- La₃SbO₃ (space group #2), Si replacing Sb, site fraction 1/4: DFT (PBEsol) (remark: doubtful) energy of substitution 1.80 eV